We ran r2SCAN+rVV10 on Au(100) on SiC₂N₄(100) and found that its shortest distance across is 2.19 Å and its interface dipole is -1.79 eV.

We ran r2SCAN+rVV10 on RuAl(111) on KI(100), lattice match 2 and found that its shortest distance across is 2.78 Å and its interface dipole is 1.91 eV.